1. InYO₂ [No. 166]: DFT (PBEsol) mean density of states in a window of roughly ±0.2 eV centred on E_F 0.209 states/eV per atom, mean Fermi speed 5.338 10⁵ m/s, polycrystalline shear modulus in the Voigt-Reuss-Hill approximation 37.33 GPa, modulus of elasticity (Hill average) 100.7 GPa, C11 152.0 GPa, C12 71.03 GPa
2. fluorite-type PtIn₂: WC mean density of states in a window of roughly ±0.2 eV centred on E_F 0.379 states/eV per atom, mean Fermi speed 11.42 10⁵ m/s
3. TiZnBi [No. 139]: r2SCAN+SOC mean density of states in a window of roughly ±0.2 eV centred on E_F 0.582 states/eV per atom
4. Ba₂GeAl [No. 160]: HSE06 hybrid DFT mean density of states in a window of roughly ±0.2 eV centred on E_F 0.585 states/eV per atom, mean Fermi speed 3.915 10⁵ m/s